formula & space group & case & theory & result \\
\hline
orthorhombic Pb$_{2}$CdS$_{2}$Se & #71 & - & PET-MAD-S 1.6 (machine-learned potential) & E − E(Imm2 ordering) 5.864 meV atom⁻¹ \\
LaYIn2O6 & P4/mmm & - & GGA-PBEsol & ΔE$_{f}$ -2.2 eV atom⁻¹ \\
rhombohedral Y$_{3}$ScO$_{6}$ & #146 & under uniaxial strain of -0.8% in the [0001] direction & r²SCAN & average volume per atom 14 Å³/atom \\
triclinic C$_{6}$H$_{8}$O$_{4}$ & #1 & at 2 gigapascals & r²SCAN & calculated energy gap 3.3 eV \\